Y3NbN4 (space group No. 65) by HSE06 => calculated bandgap 0.00 eV
Zn2TeSe (space group No. 8) by PBEsol => formation enthalpy -0.38 eV/atom
Ca2ScTaO6 (space group No. 123) by MACE-MPA-0 (machine-learned potential) => elastic stiffness coefficient c44 69.47 GPa, polycrystalline Poisson's ratio ν (Hill average) 0.271, longitudinal sound velocity vl (polycrystalline) 7.317 km/s, polycrystalline transverse sound velocity 4.100 km/s, Debye temperature from elastic constants 574.6 K
HfSe2 (space group No. 166) by r2SCAN+rVV10 => wavenumber of the lowest-lying optical phonon at the Brillouin zone centre (negative if imaginary) 104.6 1/cm
Li2MgBr4 (space group No. 65), shear strain of +1.5% between the [100] and [001] directions by HSE06 (remark: without LO-TO splitting) => ω_max(Γ) 335 1/cm
ZrTaNb2N4 (space group P4mm) by PET-OMat-S (machine-learned potential) => wavenumber of the lowest-lying optical phonon at the Brillouin zone centre (negative if imaginary) 64.72 1/cm
CdPbF6 (space group R-3) by LDA => formation enthalpy -2.29 eV/atom
Al4P2AsSb (space group No. 156) by PET-OMat-S (machine-learned potential) => formation enthalpy -0.41 eV/atom